| Formula | Case | Theory | Remark | in-plane IR intensity per cell (x + y) [km/mol] |
|---|---|---|---|---|
| low-cristobalite SiO2(101) (single-silanol coverage: 4.9 nm⁻²) | band of the O-H stretch of OH bonded to Si (one mode per cell) at the reacting site before the step O-Hf(C5H5)(OH)2* + H2O → O-Hf(OH)3* + CpH (earlier: HfCp(NMe2)3 binds at O-H and loses NMe2 as HNMe2, then H2O replaces the grafted group's NMe2 with OH, releasing HNMe2 (twice)), computational cell 1.6 nm² in area | DFT-PBEsol | not checked against measurements; rough, from few k-points | 340 |